Computed values

Se vacancy with added NH near the interface of amorphous HfO2 on monolayer WSe2, located in the single layer of WSe2, 1.6 Å off interface #1
functional: HSE06+D3(BJ)
remark: one site in one model; one charge is only metastable; this method missed its lab check
transition level above valence band of monolayer WSe2 (0/-1): 1.93 eV